Computed values

RuSiZr [Cc] | PBEsol | mean density of states in a window of roughly ±0.4 eV centred on E<sub>F</sub> 0.413 states/eV per atom
cubic BaF<sub>2</sub>, Ba-site Lu, site fraction 1/8 | HISS | calculated largest gap near E<sub>F</sub> 7.932 eV | calculated ε(lowest unoccupied) − ε(highest occupied) 1.083 eV | net spin magnetic moment per cell 1 Bohr magnetons | largest on-site spin moment 0.021 Bohr magnetons; vs measured: undoped BaF2 (Fm-3m): band gap = 10.5 eV
AgAuSc(100) surface [P4/nmm], slab thickness = 7.0 Å | r2SCAN | vacuum work function 3.69 eV
GaAlSSe2 [Cc] | r2SCAN | enthalpy of formation -0.91 eV atom⁻¹
Cu<sub>2</sub>Ni<sub>3</sub>Ru<sub>2</sub> [R3m] | MACE-MPA-0 (machine-learned potential) (remark: without LO-TO splitting) | ω<sub>max</sub>(Γ) 257 cm^-1
Ba<sub>2</sub>O<sub>5</sub>PbSr [P-42m] | MACE-MPA-0 (machine-learned potential) | enthalpy of formation -2.20 eV atom⁻¹
Ir<sub>2</sub>Mo<sub>5</sub>VZr<sub>4</sub> [Amm2] | PET-OMAD-S (machine-learned potential) | shear sound speed (polycrystalline) 2.409 km s⁻¹ | Debye temperature (elastic) 313.3 K
Co<sub>3</sub>Sc<sub>2</sub>Si(10-10) surface [P6<sub>3</sub>/mmc], slab thickness = 12.9 Å | HISS | calculated band gap E<sub>g</sub> 0.00 eV
Ag<sub>2</sub>Se(010) surface [Pnma], slab thickness = 9.6 Å | r2SCAN | electron affinity (EA) 4.37 eV
Ru<sub>4</sub>ScZr<sub>5</sub> [P4/mmm] | PET-OMat-S (machine-learned potential) (remark: without LO-TO splitting) | ω<sub>max</sub>(Γ) 258 cm^-1
Sc3NiAu2 [P-3m1], (10-10) surface, 12.1 Å film | BLYP | mean density of states in a window of roughly ±0.2 eV centred on E<sub>F</sub> 0.809 states/eV per atom
orthorhombic MgO<sub>3</sub>Si perovskite, Mg-site Ta, site fraction 1/8 | TM (remark: doubtful: the moment doesn't fit the electron count, so bands are partly filled on this k-mesh) | net spin magnetic moment per cell 1.518 Bohr magnetons | largest on-site spin moment 1.046 Bohr magnetons